## As9 S2 Se4 (space group P-1)
MACE-MPA-0 (machine-learned potential) results
remark: doubtful: it includes the strain energy of another functional's geometry
ΔEf: -0.02 eV per atom

## NiAu2Sb6 (space group P-31m)
GGA-PBEsol results
ΔEf: -0.06 eV per atom

## Al3 Co1 Ru2 (space group I4/mmm)
SevenNet-0 (machine-learned potential) results
ΔEf: -0.67 eV per atom

## Ba1 O6 Pb1 Sn1 Ti1 (space group Pmmm)
SevenNet-l3i5+D3(BJ) (machine-learned potential) results
ΔEf: -2.33 eV per atom

## lead(II) zirconate (PbZrO3) (space group Pbam)
HSE results
ΔEf: -2.54 eV per atom

## Nb3 O16 Sc4 Ta1 (space group C2)
r²SCAN results
ΔEf: -3.42 eV per atom

## Ag1 Ru3 Ti4 (space group Fmmm)
r²SCAN results
ΔEf: -0.52 eV per atom

## Ag1 Cs4 Li3 Te8 Ti2 (space group C2)
vdW-DF-C09 results
remark: doubtful: it includes the strain energy of another functional's geometry
ΔEf: -1.00 eV per atom

## Al1 Co3 Ga1 In2 (space group C2/m)
GGA-PBEsol results
ΔEf: -0.11 eV per atom

## MnNi3TeSe3 (space group R3m)
LDA results
remark: doubtful: it includes the strain energy of another functional's geometry
ΔEf: -0.23 eV per atom

## As1 In3 N1 Sb1 (space group Cm)
MS-PBEl results
remark: doubtful: it includes the strain energy of another functional's geometry
ΔEf: 0.09 eV per atom

## Al1 Cl6 Sc1 (space group R3)
r²SCAN+D3(BJ) results
ΔEf: -2.14 eV per atom

## Ag1 Co2 Cu6 Ni6 (space group Fmm2)
MACE-MPA-0 (machine-learned potential) results
ΔEf: 0.08 eV per atom

## Br8 Nb1 O2 Ta1 Tl2 (space group P1)
rev-vdW-DF2 results
ΔEf: -1.53 eV per atom

## Co8 W1 (space group I4/mmm)
GGA-PBEsol results
ΔEf: 0.03 eV per atom

## RbCuO2 (space group Cmcm)
LDA results
remark: doubtful: it includes the strain energy of another functional's geometry
ΔEf: -1.14 eV per atom

## Ca1 Mg1 Y1 Zn1 (space group P4mm)
LDA results
remark: doubtful: it includes the strain energy of another functional's geometry
ΔEf: -0.18 eV per atom

## Cu1 Mg1 Pd1 Zr1 (space group F-43m)
GGA-PBEsol results
ΔEf: -0.42 eV per atom

## Ni1 Sc1 Sn1 (space group Pnma)
MACE-MPA-0 (machine-learned potential) results
ΔEf: -0.63 eV per atom

## Cs3 H4 Pd2 Rb1 (space group Amm2)
N12 results
ΔEf: -0.10 eV per atom

## TiSbTe (space group Immm)
HSE results
remark: doubtful: it includes the strain energy of another functional's geometry
ΔEf: -0.61 eV per atom

## Nb6Mo5Pt (space group Immm)
LDA results
remark: doubtful: it includes the strain energy of another functional's geometry
ΔEf: -0.20 eV per atom

## ordered In0.2Ga0.8As (space group Cm)
GGA-PBEsol results
ΔEf: -0.28 eV per atom

## ferrous selenate (FeSeO4) (space group Pmn2_1)
r²SCAN+rVV10 results
remark: not the ground state
ΔEf: -0.95 eV per atom

## Ca1 S1 Se1 Sn1 (space group I-4m2)
vdW-DF2 results
ΔEf: -1.41 eV per atom

## C3 Mo4 N5 Ti4 (space group P3m1)
MS1 results
remark: doubtful: it includes the strain energy of another functional's geometry
ΔEf: -0.67 eV per atom

## Co1 Pt1 Zr4 (space group I422)
r²SCAN results
ΔEf: -0.49 eV per atom

## Al3 Co4 Fe1 (space group P4/mmm)
GGA-PBEsol results
ΔEf: -0.46 eV per atom

## TiCoNiCu (space group P4mm)
AM05 results
remark: doubtful: it includes the strain energy of another functional's geometry
ΔEf: -0.25 eV per atom

## Co2 Fe5 Mn1 (space group Cmm2)
r²SCAN results
remark: doubtful
ΔEf: 0.01 eV per atom

## Sn3SiO8 (space group C222)
r²SCAN results
ΔEf: -1.95 eV per atom

## Pd4Au4Bi (space group I4/mmm)
vdW-DF-C09 results
remark: doubtful: it includes the strain energy of another functional's geometry
ΔEf: -0.08 eV per atom